DFT results

Compound  System  Method  Remark  Bond length C-H [Å]  Bond length C-Si [Å]  Height above the adsorbate-free surface's top heavy atom [Å]
(101) surface of α-cristobalite SiO<sub>2</sub> with a single-silanol density of 4.9 nm⁻²  C atom (in C6H16NSi; bonded to 3 H and Si; one of 2 alike) of the adsorbed product of the step O-H* + SiMe3(NEt2) → O-SiMe2(NEt2)* + CH4, coverage = 0.61/nm2  r2SCAN+rVV10  the product may have lower forms  1.09  1.86  2.7